Calculated properties

We ran DFT-r2SCAN on Cl at the C position in Mo2GaC MAX phase (substitution level 1/8) and found that its substitution energy E_sub is 2.8 eV.
We ran DFT (LDA) on Br at the Cl position in KClF6 (R-3, No. 148) (substitution level 1/4) (remark: doubtful: it includes the strain energy of another functional's geometry) and found that its substitution energy E_sub is -2.5 eV.
When Ca at the Ba position (site 1 of 2) in 4H-BaRuO3 (substitution level 1/8) is calculated with BEEF-vdW (remark: doubtful: it includes the strain energy of another functional's geometry), the substitution energy E_sub is 0.8 eV.
We ran r2SCAN+rVV10 on Cd at the Ga position (site 1 of 2) in BaGa4O7 (Pmn21, No. 31) (substitution level 1/16) and found that its substitution energy E_sub is 4.7 eV.
We ran r2SCAN+SOC on Hf at the Zr position (8-fold site) in Zr5Pb3 (P63/mcm, No. 193) (substitution level 1/20) (remark: doubtful: it includes the strain energy of another functional's geometry) and found that its substitution energy E_sub is 0.4 eV.
When Pb at the Al position (9-fold site) in La3Cu2Al3 (P21/m, No. 11) (substitution level 1/12) is calculated with PET-MAD-S 1.6 (machine-learned potential), the substitution energy E_sub is -0.7 eV.
When Zn at the Pt position in Fe4Pt (I4/m, No. 87) (substitution level 1/5) is calculated with DFT-HSE06 (remark: doubtful: it includes the strain energy of another functional's geometry), the substitution energy E_sub is 1.1 eV.
When Al at the Si position in Ba2SiS4 (P21/m, No. 11) (substitution level 1/4) is calculated with DFT-PBEsol, the substitution energy E_sub is 0.7 eV.
When Br at the O position (site 1 of 3) in SO3 (P21/c, No. 14) (substitution level 1/24) is calculated with rVV10, the substitution energy E_sub is 2.2 eV.
We ran DFT-r2SCAN on Al at the Hg position (site 3 of 3) in Hg3Zn5S6Se2 (P3m1, No. 156) (substitution level 1/9) and found that its substitution energy E_sub is -1.2 eV.
We ran DFT-r2SCAN on As at the Se position (site 1 of 4) in HgZn4SSe4 (R3m, No. 160) (substitution level 1/12) and found that its substitution energy E_sub is 2.0 eV.
We ran r2SCAN+rVV10 on Cu at the Ga position in GaP (substitution level 1/27) (remark: doubtful) and found that its substitution energy E_sub is 2.1 eV.